Calculated properties

Compound, Symmetry, Case, Method, Remark, Isotropic ¹⁷⁷Hf hyperfine coupling a [MHz], Axial ¹⁷⁷Hf hyperfine coupling b (A∥ = a + 2b) [MHz]
HfO2, Pca21, "F on O's site, charge 0, spin 1/2, on the O site with 3 Hf at a mean 2.10 Å, about C1 symmetry, nucleus: Hf with 7 O at 2.06 to 2.22 Å, 3.38 Å from the atom with the most spin", PBEsol on HSE06 geometries, "hardly checked against measurements for such a metal; this charge is never the stable one; the electron may be partly the host's own; the orbital term is left out, and may be large; the isotropic part lacks core polarization", 28.8, -1.16